Simulation summary

At the LC-ωPBE-D3(BJ)/SMD//B3LYP-D4 level, the aqueous cleavage of the Si-Si bond of Si(SiH3)2F-SiH3 (a cluster model of silicon) by F⁻ with NH4⁺ (3 further explicit waters, etchant at 1 mol/L, its parts already together, associative path) (remark: this method missed its lab check; no saddle was found, so a constrained structure stands in for it) shows a ΔG‡ of TS2 (Si–Si scission, 25 °C) measured from the separated reactants of 94.5 kJ mol⁻¹.

At the r2SCAN+rVV10//rev-vdW-DF2 level, the reaction 3 Ni(iPr-amd)2(g) + AlCl3(g) + 3/2 H2(g) → Ni3Al(s) + 3 HiPr-amd(g) + 3 CH3CHCH2(g) + 3 CH3CCH(g) + 3 CH3CN(g) + 3 HCl(g) + 3 NH3(g) (HiPr-amd: N,N'-diisopropylacetamidine, iPr-amd: N,N'-diisopropylacetamidinate) (remark: this method missed its lab check, putting depositions too far uphill) shows a ZPE-uncorrected reaction energy (electronic energies only) of 10.66 eV, a free energy change of the reaction at 200 °C, 1 bar of each gas of -0.79 eV, a free energy change of the reaction at 300 °C, 1 bar of each gas of -2.96 eV and a free energy change of the reaction at 400 °C, 1 bar of each gas of -5.12 eV.

At the DFT-HSE06 level, Pd on Mg's site in MgO (Fm-3m) (charge 0, spin 1, about Oh symmetry, nucleus: Mg with 6 O at 2.10 to 2.11 Å, 2.98 Å from the atom with the most spin, mean of 12 alike) (remark: the isotropic part lacks core polarization) shows a ²⁵Mg isotropic hyperfine coupling constant of 0.36 MHz and a ²⁵Mg axial hyperfine parameter b (A∥ = a + 2b) of -0.12 MHz.

At the DFT-r2SCAN level, gallium(III) antimonide (No. 216) (constant hydrostatic P = −2 GPa, tension ∥ [100], other σij relaxed, σ and ε referenced to the state under P alone) shows a lateral strain normal to both the tensile axis and [010] at 30% elongation of -4.2 %, a lateral strain normal to both the tensile axis and [010] at 32.5% elongation of -4.7 % and a lateral strain normal to both the tensile axis and [010] at 35% elongation of -5.8 %.

According to HSE06 ΔSCF on r2SCAN+rVV10 geometries, an N atom (in H3N2; bonded to 2 H and N, and to In of the surface) of the adsorbed product of the step N2H4 → NHNH2* + H* (N2H4 dissociates at a bond to H) on clean (110) surface of InAs (at a coverage of 0.64/nm²) (remark: not checked against measurements; the product may have lower forms) has a N 1s binding energy shift relative to N bonded to 2 H and N in gas-phase N2H4 of -1.25 eV.

At the RPBE//rev-vdW-DF2 level, H transfer to the surface (SiH3CH3* → SiH2CH3* + H*) on the Si-terminated TaSi2(10-12) slab with a preadsorbed Cl layer of 9.2 atoms nm⁻² (surface cell area 1.53 nm²) (remark: the surface itself rearranges; the layer has a lower arrangement that the search missed; the layer rearranges into a higher form than its reference, and a lower one may exist; may include a further rebuilding of the surface; the layer is metastable; the reactant is unbound in this method, so this means little) shows an energy barrier for the surface reaction from the adsorbed initial state of 1.85 eV.

According to r2SCAN+rVV10, dicobalt hexacarbonyl tert-butylacetylene adsorbed on hydroxylated hexagonal La2O3(0001), with 10.0 OH per nm² (non-dissociative adsorption, θ = 0.83 nm⁻²) (remark: one of several forms of this termination; the surface is metastable, as it has a lower form; a bond of the surface opens) has a net Bader charge of the adsorbate of -0.37 e and a ΔE_vac on adsorption of 1.82 eV.

According to B3LYP-D4/C-PCM, the aqueous cleavage of the Si-O bond of Si(SiH3)3-OH (a cluster model of silicon) by acid hydrolysis with H3O⁺ (plus 3 explicit H2O, etchant conc. 1 M, proceeding associatively) (remark: this method missed its lab check; rough, as its top isn't a saddle; probably too high, as the hydronium must stay beside the bond) has a Gibbs free energy at 25 °C of the upper point relative to the lower point (points taken from the ωB97M-V barrier) of 82.1 kJ mol⁻¹.

According to PBEsol on r2SCAN geometries, substitutional La on the Ta site in amorphous TaC (mean across local environments, one per site) (remark: not checked against measurements; a learned potential made the glass) has a site-substitution energy against elemental bulk La and Ta of 1.61 eV.

At the PBEsol on r2SCAN geometries level, indium diffusing by the vacancy mechanism in purple gold (No. 225) (Al-site species + V_Al pair, chemical-potential range cut off by elemental precipitation or spontaneous vacancies, stability against other compounds not imposed) (remark: the same calculation in r2SCAN missed its lab check; diffusion in real samples may be far faster) shows a diffusion activation energy at the equilibrium vacancy concentration under Au-rich conditions of 2.02 eV and a diffusion activation energy at the equilibrium vacancy concentration under Al-rich conditions of 2.70 eV.

According to r2SCAN+rVV10 + transition-state theory with a kT/h prefactor, a Si dangling bond (backed by three Si) near the interface of HfO2 on Si(001) (0.7 Å into the Si from interface 2, the lower (001) face of Si against HfO2, total charge 0, reaction: Si• + HF → Si-F + H) (remark: one path at one site in one model; the released atom ends up bonded, not free; more than one step, with one saddle converged; a carrier stays in the bands, so the reacting atoms have another charge; not checked against measurements) has a log10 k_−1 (k_−1 in s⁻¹, reverse step, ZPE-corrected) at 125 °C of 2.3 and a log10 k_−1 (k_−1 in s⁻¹, reverse step, ZPE-corrected) at 400 °C of 6.9.

At the HISS level, an As vacancy with added H near the interface of Al2O3 on As-terminated In0.5Ga0.5As(001) (1.1 Å into the In0.5Ga0.5As from interface 1, the upper As-terminated (001) face of In0.5Ga0.5As against Al2O3) (remark: one site in one model; one charge is only metastable; its depth differs with its charge; the same calculation in HSE06 missed its lab check) shows an E(+2/0) − EV, with EV of In0.5Ga0.5As of 0.97 eV and an E(+1/0) − EV, with EV of In0.5Ga0.5As of 0.99 eV.